formula; case; method; remark; result
interstitial Pd inside the layer in free-standing monolayer 2H-MoSe2; -; HSE06; "the same atoms are lower as another defect; such sites, shapes and spins missed their lab check"; "total spin moment, charge state 0 2 Bohr magnetons; shortest Pd–Se bond length, charge state 0 2.37 Å; Bader (QTAIM) charge of the Pd atom, q = 0 -0.13 e; shortest Pd–Se bond length, charge state -1 2.36 Å; Bader (QTAIM) charge of the Pd atom, q = -1 -0.18 e; shortest Pd–Se bond length, charge state -2 2.35 Å"
C_O + H near the interface of amorphous HfO₂ on amorphous In₂O₃; z = 2.3 Å into amorphous In₂O₃, with z = 0 at interface 1; HSE06; one site in one model; total spin moment in charge state +5 0.00 Bohr magnetons
H_i near the SiO₂/4H-SiC(0001) and (000-1) interfaces (structure model 3); depth 3.1 Å in the amorphous SiO₂ from interface 1 with the Si-face (0001) 4H-SiC, bonds to 1 O when charged +1, to 1 Si when charged -1; HSE06; "one site in one model; its rebonding leaves an atom further out short of a bond; the defect moves or rebonds away from this site"; "total spin moment in charge state 0 1 Bohr magnetons; distance from the H atom to its nearest bonded neighbour, H, charge state 0 0.745 Å; q_IAO(H), charge state 0 0.00 e; largest atomic Hirshfeld spin population, on Si, charge state 0 0.60 Bohr magnetons"
Ga_Al substitutional defect near the Al₂O₃/GaN(0001) interface; interface 2, GaN (000-1) (N face)/amorphous Al₂O₃, d = 1.1 Å into the Al₂O₃, site bonded to 1 N + 4 O atoms; HSE06; one site in one model; "total spin moment in charge state +1 1 Bohr magnetons; distance from the Ga atom to its nearest bonded neighbor, O, in the +1 charge state 1.843 Å; q_IAO(Ga), charge state +1 1.16 e; largest atomic Hirshfeld spin population, on N, charge state +1 0.71 Bohr magnetons"
Si on Al's site near the interface of amorphous Al2O3 on amorphous InGaZn4O7; 0.8 Å into the amorphous Al2O3 from interface 1, at a site bonded to 4 O; HSE06; one site in one model; "total spin moment in charge state +1 0.00 Bohr magnetons; distance from the Si atom to its nearest bonded neighbor, O, in the +1 charge state 1.589 Å; q_IAO(Si), charge state +1 1.75 e"
•N≡Al2Ga dangling bond with an added F, near the interface of SiO₂ on polar-face Al₀.₂₅Ga₀.₇₅N; d = 1.0 Å into Al₀.₂₅Ga₀.₇₅N, interface 2: N-polar Al₀.₂₅Ga₀.₇₅N(000-1)/SiO₂; HSE06; one site in one model; "total spin moment in charge state 0 0.00 Bohr magnetons; distance from the F atom to its nearest bonded neighbor, N, in the 0 charge state 1.443 Å; q_IAO(F), charge state 0 -0.19 e"
H interstitial at the SiO₂/Si₀.₇₅Ge₀.₂₅(110) interface (Si₀.₇₅Ge₀.₂₅ strained to Si); 0.3 Å into Si₀.₇₅Ge₀.₂₅ from interface 1, Si coordination 2 (charge +1) and 1 (charge -1); HSE06; "one site in one model; its rebonding leaves an atom further out short of a bond"; "total spin moment in charge state 0 1 Bohr magnetons; distance from the H atom to its nearest bonded neighbor, Si, in the 0 charge state 1.516 Å; q_IAO(H), charge state 0 -0.16 e; largest atomic Hirshfeld spin population, on Si, charge state 0 0.32 Bohr magnetons"
interstitial Si near the interface of SiO2 on Si(001) (model 3); 0.2 Å into the amorphous SiO2 from interface 1, bonded to 2 O + 2 Si at charge +2, bonded to 1 O + 2 Si at charge 0; HSE06; one site in one model; "total spin moment in charge state +2 0.00 Bohr magnetons; distance from the Si atom to its nearest bonded neighbor, O, in the +2 charge state 1.750 Å; q_IAO(Si), charge state +2 0.77 e"
an O vacancy with 2 N in place of 2 O beside it near the interface of amorphous HfO2 on monolayer WS2; 1.1 Å into the amorphous HfO2 from interface 1; HSE06+D3(BJ); one site in one model; "total spin moment in charge state +1 1 Bohr magnetons; largest atomic Hirshfeld spin population, on N, charge state +1 0.72 Bohr magnetons"
near-interfacial H_i defect in the Al₂O₃-on-4H-SiC(0001) structure; 0.2 Å past interface 2 into amorphous Al₂O₃ on the 4H-SiC(000-1) C face, bonds to 1 C when charged +1, to 1 C when charged -1; HSE06; one site in one model; "total spin moment in charge state -1 0.00 Bohr magnetons; distance from the H atom to its nearest bonded neighbor, C, in the -1 charge state 1.101 Å; q_IAO(H), charge state -1 0.18 e"
V_N–Cl pair near the SiO₂/GaN heterointerface on the polar faces; d = 1.3 Å into GaN, interface 1: Ga-polar GaN(0001)/SiO₂; HSE06; one site in one model; "total spin moment in charge state 0 0.00 Bohr magnetons; distance from the Cl atom to its nearest bonded neighbor, Ga, in the 0 charge state 2.352 Å; q_IAO(Cl), charge state 0 0.01 e"
C on O's site with added H near the interface of amorphous HfO2 on amorphous In3GaZn2O8; 2.5 Å into the amorphous In3GaZn2O8 from interface 1; HSE06; one site in one model; "total spin moment in charge state +2 1 Bohr magnetons; largest atomic Hirshfeld spin population, on C, charge state +2 0.44 Bohr magnetons"
regular O atom (as a self-trapping site) near the interface of amorphous HfO2 on amorphous SiO2; d = 4.6 Å from interface 2 into a-HfO₂, local coordination 2 × Hf; HSE06; "one site in one model; the defect moves or rebonds away from this site"; "total spin moment in charge state +3 1 Bohr magnetons; largest atomic Hirshfeld spin population, on O, charge state +3 0.49 Bohr magnetons"
C_O + H near the interface of amorphous HfO₂ on amorphous InGaZn₄O₇; z = 6.2 Å into amorphous InGaZn₄O₇, with z = 0 at interface 1; HSE06; one site in one model; "total spin moment in charge state +4 1 Bohr magnetons; largest atomic Hirshfeld spin population, on C, charge state +4 0.42 Bohr magnetons"
interstitial O near the interface of amorphous HfO2 on amorphous InGaZnO4; 0.8 Å into the amorphous InGaZnO4 from interface 2, bonded to 1 Hf + 1 In + 1 O at charge +1, bonded to 1 Ga + 2 Hf at charge -2; HSE06; one site in one model; "total spin moment in charge state -2 0.00 Bohr magnetons; distance from the O atom to its nearest bonded neighbor, Ga, in the -2 charge state 1.934 Å; q_IAO(O), charge state -2 -0.81 e"
near-interfacial V_O in an amorphous La₂O₃/HfO₂ bilayer, both layers amorphous; d = 5.4 Å from interface 1 into a-HfO₂, local coordination 3 × Hf; HSE06; "one site in one model; the carrier is trapped on other atoms nearby"; "total spin moment in charge state -1 1 Bohr magnetons; minimum hafnium–hafnium separation across the vacancy in the -1 charge state 3.08 Å; largest atomic Hirshfeld spin population, on Hf, charge state -1 0.31 Bohr magnetons"
an O vacancy near the interface of orthorhombic HfO2(100) on amorphous Al2O3; 0.8 Å into the orthorhombic HfO2 from interface 1, at a site bonded to 1 Al + 2 Hf; HSE06; one site in one model; "total spin moment in charge state -1 1 Bohr magnetons; minimum cross-vacancy Al-Hf distance, q = -1 2.89 Å; largest atomic Hirshfeld spin population, on Hf, charge state -1 0.29 Bohr magnetons"
added N atom at a regular Si-Si bond near the Si₄O₅N₂/Si(001) interface; z = 0.1 Å into amorphous Si₄O₅N₂, with z = 0 at interface 2; HSE06; "one site in one model; the defect moves or rebonds away from this site"; "total spin moment in charge state +1 0.00 Bohr magnetons; distance from the N atom to its nearest bonded neighbor, Si, in the +1 charge state 1.718 Å; q_IAO(N), charge state +1 -1.08 e"
a Si dangling bond (backed by three N) with As in place of the Si near the interface of Si3N4 on the polar faces of GaN; 5.1 Å into the amorphous Si3N4 from interface 2, the N face, (000-1), of GaN against Si3N4; HSE06; one site in one model; "total spin moment in charge state -2 0.00 Bohr magnetons; distance from the As atom to its nearest bonded neighbor, N, in the -2 charge state 1.888 Å; q_IAO(As), charge state -2 0.35 e"
complex of one oxygen vacancy and one added nitrogen atom near the boundary between an amorphous Al₂O₃ film and bixbyite-phase In₂O₃(001); in bixbyite In₂O₃, 4.7 Å from interface 1; HSE06; "one site in one model; the passivant doesn't stay bonded at the defect"; "total spin moment in charge state +5 0.00 Bohr magnetons; distance from the N atom to its nearest bonded neighbor, O, in the +5 charge state 1.214 Å; q_IAO(N), charge state +5 0.37 e"
single Cl atom on free-standing 1L h-BN with a single B vacancy rimmed by 3 substitutional O atoms; at the saddle point for passage through the sheet; r2SCAN+rVV10; bonds of the sheet break open; M_tot (spin) 1 Bohr magnetons
C on O's site with added H near the interface of amorphous Al2O3 on amorphous InGaZnO4; 6.9 Å into the amorphous InGaZnO4 from interface 1; HSE06; one site in one model; total spin moment in charge state +5 0.00 Bohr magnetons
H interstitial near the GeO₂–Ge(110) interface; 7.7 Å into the Ge from interface 1, bonded to 2 Ge at charge +1, bonded to 1 Ge at charge -1; HSE06; one site in one model; "total spin moment in charge state 0 1 Bohr magnetons; distance from the H atom to its nearest bonded neighbor, Ge, in the 0 charge state 1.639 Å; q_IAO(H), charge state 0 -0.07 e; largest atomic Hirshfeld spin population, on Ge, charge state 0 0.29 Bohr magnetons"
an adatom of Ti on free-standing monolayer TiS3; -; HSE06; "the same atoms are lower as another defect; the spin is unsure; such sites, shapes and spins missed their lab check"; total spin moment, charge state 0 2 Bohr magnetons
gallium vacancy in the vicinity of the interface between a pseudomorphic Al₀.₅Ga₀.₅N layer and GaN(0001); 4.2 Å into GaN from interface 2, N-face GaN (000-1) / Al₀.₅Ga₀.₅N, 4-fold N coordination; HSE06; one site in one model; "total spin moment in charge state -3 0.00 Bohr magnetons; minimum nitrogen–nitrogen separation across the vacancy in the -3 charge state 3.49 Å"
interstitial O near the interface of amorphous SiO2 on amorphous InGaZnO4; 5.7 Å into the amorphous InGaZnO4 from interface 1, bonded to 1 In + 1 O + 1 Zn at charge +2, bonded to 2 Ga + 1 In + 1 Zn at charge -2; HSE06; "one site in one model; its depth differs with its charge"; "total spin moment in charge state +1 1 Bohr magnetons; distance from the O atom to its nearest bonded neighbour, O, charge state +1 1.303 Å; q_IAO(O), charge state +1 -0.35 e; largest atomic Hirshfeld spin population, on O, charge state +1 0.49 Bohr magnetons"
Ga replacing As near the interface between pseudomorphic In₀.₅Ga₀.₅As and the InP(001) substrate; 6.7 Å deep in In₀.₅Ga₀.₅As from interface 1, site coordinated by 2 Ga and 2 In; HSE06; one site in one model; "total spin moment in charge state -1 1 Bohr magnetons; distance from the Ga atom to its nearest bonded neighbour, Ga, charge state -1 2.414 Å; q_IAO(Ga), charge state -1 -0.33 e; largest atomic Hirshfeld spin population, on Ga, charge state -1 0.23 Bohr magnetons"
single P atom interacting with a perfect free-standing monolayer of 1H-WSe₂; at the landing position; HSE06-D3(BJ) on r2SCAN+rVV10 geometries; -; "M_tot (spin) 1 Bohr magnetons; calculated HOMO–LUMO gap at the Γ point in a periodic sheet of 81 atoms 1.19 eV"
Ag_ad on free-standing ML InSe; -; HSE06; such sites, shapes and spins missed their lab check; "total spin moment, charge state +1 0.0 Bohr magnetons; shortest Ag–Se bond length, charge state +1 2.74 Å; z(Ag) − z(outer atomic plane), charge state q = +1 1.48 Å; Bader (QTAIM) charge of the Ag atom, q = +1 0.48 e; total spin moment, charge state 0 1 Bohr magnetons; shortest Ag–Se bond length, charge state 0 2.80 Å"
a Ga vacancy near the interface of HfO2 on GaN(0001); 1.6 Å into the GaN from interface 2, the N face, (000-1), of GaN against HfO2, at a site bonded to 4 N; HSE06; one site in one model; "total spin moment in charge state +3 0.00 Bohr magnetons; minimum nitrogen–nitrogen separation across the vacancy in the +3 charge state 1.10 Å"
interstitial Re inside the layer in free-standing monolayer 2H-WSe2; -; HSE06; "the same atoms are lower as another defect; such sites, shapes and spins missed their lab check"; "total spin moment, charge state +2 1 Bohr magnetons; shortest Re–Se bond length, charge state +2 2.48 Å; Bader (QTAIM) charge of the Re atom, q = +2 0.46 e; total spin moment, charge state +1 0.0 Bohr magnetons; shortest Re–Se bond length, charge state +1 2.47 Å; Bader (QTAIM) charge of the Re atom, q = +1 0.46 e"
V_N–O pair near the Al₂SiO₅/GaN(0001) heterointerface; d = 1.5 Å into GaN, interface 1: Ga-polar GaN(0001)/Al₂SiO₅; HSE06; one site in one model; "total spin moment in charge state 0 1 Bohr magnetons; distance from the O atom to its nearest bonded neighbor, Ga, in the 0 charge state 1.906 Å; q_IAO(O), charge state 0 -0.73 e; largest atomic Hirshfeld spin population, on Ga, charge state 0 0.38 Bohr magnetons"